| compound | space group | method | bulk modulus [GPa] | experiment |
|---|---|---|---|---|
| ZrAuGe₂ | P4/nmm | PBEsol | 130 | - |
| MnRh2Al3 | P4/mmm | HSE06 | 143 | - |
| In₂TaAsO₈ | Cmmm | SevenNet-l3i5 (machine-learned potential) | 171 | - |
| Nb4CuGa | I422 | PBEsol | 186 | - |
| MgS | Pmmn | PET-OMAD-S (machine-learned potential) | 40 | MgS (Fm-3m): bulk modulus 78.9 GPa |
| SmLa₂O₄Br | P4/mmm | PBEsol | 58 | - |
| In₇AsSb₆ | R3m | PET-MAD-S 1.6 (machine-learned potential) | 45 | - |
| PtGe₃S₄Se₂Te₂ | P1 | PET-OMat-S+D3(BJ) (machine-learned potential) | 31 | - |